LDA predicts that Sn-alloyed polar Pca2₁ ZrO2 with Sn on 6.25% of cation sites (Zr30Sn2O64 SQS (one configuration), (001) film, in-plane strain 0% biaxial, single domain, long axis labelled 1, polarization axis labelled 3 with its sense taken from the fluorite parent) (remark: not checked against measurements) has an effective thin-film piezoelectric coefficient d33,f (substrate-clamped, along the surface normal) of -5.40 pm/V.